Q: What does r2SCAN give for an In atom (bonded to 6 O; to 7 O without the defect; 3.25 Å from the defect) at an O vacancy with one H 3.7 Å away (charge -1; as H on metal; the missing O was bonded to 2 In and 1 Ga; the metals nearest to the vacant site are In at 2.0 Å, In at 2.0 Å, In at 3.4 Å, In at 3.4 Å and In at 3.5 Å) in amorphous oxide of In and Ga in the atomic ratio 3:1 (remark: such values missed their lab check, which had only other elements; a learned potential made the glass; metals trap two of the electrons, and in HSE06 such forms are almost never as stable as charge +1)?
A: The ¹¹⁵In quadrupolar coupling constant C_Q is 158 MHz and the EFG asymmetry parameter η is 0.54.

Q: What does r²SCAN ΔSCF on r²SCAN+rVV10 geometries give for an I atom (bonded to Si) of intact adsorbed SiI4 on (0001) face of ruthenium with 25% of its hcp hollows filled by oxygen in a 2×2 superstructure (adsorbate coverage of 0.99 per nm²) (remark: not checked against measurements; at best metastable, as a reacted form is lower; a charge-transfer final state, so the main line may lie higher)?
A: The I 3d5/2 BE shift (after adding the work function of the surface without adsorbates, reference: I attached to Si in SiI4 vapor) is -2.07 eV and the electronic relaxation part of the work-function-corrected iodine 3d5/2 XPS shift vs. I attached to Si in SiI4 vapour (Φ of the adsorbate-free surface added) is -2.35 eV.